Simulation summary

Within PBEsol on r²SCAN geometries, one impact of a neutral 50 eV Ar atom on freestanding 1L h-BN (incident at 75° from the normal, on a line that passes 1.94 Å from N at the top and 1.56 Å from B at the top, slab at 0 K, at the moment of the greatest force on the projectile) (remark: not checked against measurements; one trajectory, not a mean) is found to have a relative potential energy (reference: substrate at rest, projectile far from the surface) of 2.79 eV.
Within RPBE, CuPd [Pm-3m, #221] (in tension along [100], other stresses relaxed) (remark: the same calculation in r2SCAN missed its lab check; so low a stress is rough, and there may be a later peak; in r2SCAN an instability sets in before the peak) is found to have an ideal tensile strength (first maximum of the true stress) of 1.26 GPa.
SiFI3 adsorbed on Si-terminated Mo5Si3(110) was studied in r²SCAN+rVV10//rev-vdW-DF2 (remark: the same calculation in rev-vdW-DF2 missed its lab check on binding energies), where its adsorption Gibbs free energy ΔG_ads(T, p) at T = 200 °C and p = 10 Pa, harmonic approximation equals 0.56 eV, its adsorption Gibbs free energy ΔG_ads(T, p) at T = 300 °C and p = 10 Pa, harmonic approximation equals 0.83 eV and its adsorption Gibbs free energy ΔG_ads(T, p) at T = 400 °C and p = 10 Pa, harmonic approximation equals 1.09 eV.
Al on Zr's site next to La on Hf's site in HfZrO4 [Pc] (polar orthorhombic phase, Hf and Zr in alternate (001) planes, charge -1, spin 1/2, about C1 symmetry, nucleus: Zr with 7 O at 2.02 to 2.36 Å, 3.66 Å from the atom with the most spin) was studied in PBEsol on HSE06 geometries (remark: this charge is never the stable one; the isotropic part is numerically unsure by about 3 MHz; the isotropic part lacks core polarization), where its a_iso(⁹¹Zr) equals 2.72 MHz.
Within LAK on r²SCAN geometries, an O atom (bonded to 1 In and 3 Zn at 1.94 to 2.35 Å) in indium zinc oxide (amorphous, 1 In per 2 Zn) (defect-free, quenched sample 5) (remark: such values missed their lab check; a learned potential made the glass) is found to have a NQCC C_Q for ¹⁷O of -2.98 MHz.
Within r²SCAN+rVV10, SiH(NMe2)3 adsorbed on hydroxylated monoclinic HfO2(001), with 7.6 bridging OH per nm² (coverage 0.95 per nm², intact) (remark: not checked against measurements) is found to have an E_ads (negative for stable adsorption) of -1.11 eV.
Within r2SCAN, C in an interstitial position in Ag (silver) [Fm-3m, #225] (most stable site, C next to 6 Ag) is found to have a minimum C-Ag distance of 2.18 Å and a distance from C to the nearest ideal Ag lattice site of 2.05 Å.
An O atom (bonded to 2 Ga and 1 Zn; 3.24 Å from the defect) at interstitial H (charge -1; as H on metal; nearest metals Zn at 1.7 Å, Zn at 1.7 Å, Ga at 2.6 Å, Ga at 3.0 Å and Zn at 3.6 Å) in amorphous indium gallium zinc oxide with an atomic ratio of In:Ga:Zn = 1:3:2 was studied in r2SCAN (remark: such values missed their lab check; a learned potential made the glass; usually not the lowest form at this charge), where its NQCC C_Q for ¹⁷O equals 6.17 MHz and its EFG asymmetry parameter η equals 0.39.